Computed values

## BaCuSe2, slab cut parallel to the (001) plane, approximately 9 Å thick, indexed in the unit cell of the ordered structure
HISS results
theoretical E_g: 0.00 eV

## tetragonal Ir8Co [#139], (110) slab, 11.4 Å thick film
DFT (PBEsol) results
vacuum work function: 5.64 eV

## Ag3AuSe2 [R32]
PET-OMAD-S (machine-learned potential) results
polycrystalline shear modulus in the Voigt-Reuss-Hill approximation: 11.18 GPa
isotropic Young's modulus in the Voigt–Reuss–Hill (VRH) scheme: 31.76 GPa
elastic modulus C11: 70.41 GPa
elastic modulus C12: 54.97 GPa
elastic modulus C13: 53.59 GPa
elastic modulus C33: 170.5 GPa

## hexagonal diamond Si [#194], (10-11) slab, hydrogen-terminated film, 13.2 Å thick
hybrid DFT (HSE06) results
theoretical E_g: 1.29 eV
expt.: bulk Si (4H, P63/mmc): optical gap = 1.2 eV (single crystal)

## trigonal Ca2Pd6Sb3 [#157], indium incorporated on the antimony sublattice (In_Sb), 1 out of 9
hybrid DFT (HSE06) results
energy of substitution: 0.85 eV

## BaRhCu2, slab cut parallel to the (11-20) plane, ~8 Å thick, indexed on the ordered crystal's axes, outermost Cu replaced by Pd
DFT (PBEsol) results
density of states within about 0.2 eV of the Fermi energy: 0.807 states/eV per atom

## tetragonal Y8AuGe5 [#82], neutral yttrium-site vacancy (V_Y) (next to 3 Ge), 28-atom supercell, elemental reference states
MACE-MPA-0 (machine-learned potential) results
E_f: 2.50 eV

## monoclinic HfZrSeTe3 [#8], two-dimensional crystal, N = 2 layers
DFT (LDA) results
density of states within about 0.2 eV of the Fermi energy: 0.209 states/eV per atom

## W [Pm-3n], Pt substituting for W (12-fold site), 1 in 32
DFT (r2SCAN) results
a-axis length: 5.048 Å
⟨d⟩ from the doped site to its 12 NNs: 2.829 Å
ΔV/V (per-atom volumes): -0.378 %

## YRu2GeC [Cmcm], La substituting for Y, 25% La
BLYP results
density of states within about 0.4 eV of the Fermi energy: 0.621 states/eV per atom

## orthorhombic MgY2 [#63]
DFT (r2SCAN) results
cell volume per atom: 29.5 Å^3/atom

## monoclinic NbPd5 [#12], platinum incorporated on the palladium sublattice (Pt_Pd) (site 2 of 3), with 20% platinum
rev-vdW-DF2 results
density of states within about 0.4 eV of the Fermi energy: 0.810 states/eV per atom